Formula, System, Theory, Remark, Result
reaction CH₃C(CH₂)C(CH₂)CH₂* → CH₂C(CH₂)C(CH₂)CH₂* + H* on Ru/Si-terminated CsCl-type RuSi(110), -, optB88-vdW//rev-vdW-DF2, the same calculation in rev-vdW-DF2 missed its lab check, Ea from the adsorbed reactant 0.86 eV
gas-phase dissociative ionization e⁻ + 4-FC6H4NH2 → C6H6N⁺ (SMILES Nc1cc[c]cc1) + F + 2 e⁻, parent molecule: 4-fluoroaniline, r²SCAN-D4//ωB97X-D3(BJ), -, thermodynamic energy threshold E_thr at 0 K 12.77 eV